r2SCAN on r2SCAN+rVV10 geometries predicts that a free-standing (110)-cut membrane of rutile-structured TiO2 (P42/mnm) comprising 6 cationic layers (2×1 supercell, non-passivated, 2 Sc_Ti and 1 V_O in each 38 Å² cell, dopants placed in the outermost cation layer) (remark: the same calculation in r2SCAN+rVV10 missed its lab check) has a scandium segregation energy relative to the mid-slab position, negative values favorable of -0.321 eV per Sc.